| Formula | Case | Theory | Remark | Overall ΔE per removed atom [eV] |
|---|---|---|---|---|
| LaCl3(10-10) | reaction La* + 3 Cl* + 2 N2H4(g) → La vacancy + LaCl3(N2H4)2(g) at a top La atom (originally bonded to 8 Cl), A = 1.96 nm² per surface cell | rev-vdW-DF2//r2SCAN+rVV10 | not checked against measurements | 2.09 |